Q: What does G0W0@ωB97X-D3(BJ)//ωB97X-D3(BJ) give for gaseous Si(OMe)3(OAc) (name: (acetato)trimethoxysilane) (remark: not checked against measurements)?
A: The IE of occupied level 18, numbered from the top with degenerate levels merged is 20.1 eV, the IE of occupied level 19, numbered from the top with degenerate levels merged is 22.5 eV, the IE of occupied level 20, numbered from the top with degenerate levels merged is 23.0 eV, the IE of occupied level 21, numbered from the top with degenerate levels merged is 24.4 eV, the IE of occupied level 22, numbered from the top with degenerate levels merged is 31.1 eV and the IE of occupied level 23, numbered from the top with degenerate levels merged is 32.0 eV.

Q: What does G0W0@ωB97X-D3(BJ)//ωB97X-D3(BJ) give for gaseous Ge(OH)(hfac) (name: (hexafluoroacetylacetonato)(hydroxo)germanium) (remark: not checked against measurements)?
A: The IE of occupied level 18, numbered from the top with degenerate levels merged is 20.7 eV, the IE of occupied level 19, numbered from the top with degenerate levels merged is 20.7 eV, the IE of occupied level 20, numbered from the top with degenerate levels merged is 21.5 eV, the IE of occupied level 21, numbered from the top with degenerate levels merged is 22.4 eV, the IE of occupied level 22, numbered from the top with degenerate levels merged is 24.1 eV and the IE of occupied level 23, numbered from the top with degenerate levels merged is 25.0 eV.